Computed values

Formula & Space group & System & Theory & Remark & Result \\
\hline
SrNaHg2 & Fm-3m & - & revPBE+D3(BJ) & - & DOS near EF (about ±0.4 eV) 0.739 states/eV per atom \\
tungsten(IV) selenide & - & atomically thin sheet, bilayer, one layer rotated by 180°, Se at the hollow site & DFT-LDA & - & bilayer E_bind per unit area 0.156 J m-2 \\
K4BrClI2 & Cm & 1 + 1 superlattice & r2SCAN meta-GGA & - & calculated energy band gap 4.80 eV \\
Ba-Ag-Au-Bi compound Ba2AgAuBi2 & P-6m2 & (1,1) superlattice & PET-OMAD-S (machine-learned potential) & - & Voigt–Reuss–Hill shear modulus 23.23 GPa; VRH Young's modulus 58.08 GPa; maximum phonon frequency at Γ (simulation cell) 132.1 cm-1; Poisson's ratio νH in the Hill approximation 0.250; polycrystalline P-wave velocity 2.842 km/s; polycrystalline shear wave velocity 1.640 km/s \\
ordered K0.5Na0.5Ta0.5Nb0.5O3 & R3 & (1,1) superlattice & DFT (PBE) & - & mean electronic dielectric constant ε∞ 5.271; mean long-wavelength refractive index 2.296; optical birefringence (extraordinary minus ordinary) -0.062 \\
HfCl4 & P2/c & - & r2SCAN+D3(BJ) & doubtful & hole effective mass (harmonic mean over directions) 1.719 m_0 \\
PbGeZn2O4 & P4mm & (2,2) superlattice & HSE06@PBE & - & calculated energy band gap 2.44 eV \\
indium(II) selenide & - & atomically thin sheet, bilayer, one layer rotated by 180°, Se at the hollow site & PBE+D3(BJ) & - & calculated minimum direct band gap 1.068 eV \\
WSeTe & - & atomically thin sheet, 2L, parallel, top-layer Se over bottom-layer Te & HSE06@PBE & - & calculated energy band gap 1.33 eV \\
Cs2TlInCl6 & R3m & 2 + 2 superlattice & PET-OMAD-S (machine-learned potential) & - & E_f -1.47 eV per atom \\
V-Cr compound VCr & P4/mmm & (3,3) superlattice & DFT-LDA & - & V/N 11.7 Å³ per atom \\
Cd4S2TeSe & P-4m2 & 1 + 1 superlattice & PET-MAD-S 1.6 (machine-learned potential) & - & C44 22.85 GPa \\